Calculated properties

We ran HSE06 on r²SCAN geometries on an O atom (bonded to 2 In and 2 Zn; to 2 In and 1 Zn without the defect; 3.18 Å from the defect) at interstitial H (charge +1; as a hydroxyl; nearest metals Zn at 2.3 Å, Zn at 2.3 Å, Zn at 2.5 Å, In at 2.6 Å and Ga at 2.9 Å) in amorphous InGaZnO4 (remark: such values missed their lab check; a learned potential made the glass) and found that its ¹⁷O quadrupolar coupling constant C_Q is 3.18 MHz.
When hexafluoroacetylacetone (enol) adsorbed on amorphous SiO2 surface bearing 4.1 OH groups per nm² (in-plane cell area 1.45 nm², pressure of the gas 10 Pa) is calculated with transition-state theory on ωB97M-V//r²SCAN+rVV10 (remark: not checked against measurements; one patch of a glass that a learned potential made; the slab has a lower form), the log10 of the equilibrium fractional coverage by the intact molecule at 250 °C, ignoring reactions is -6.4.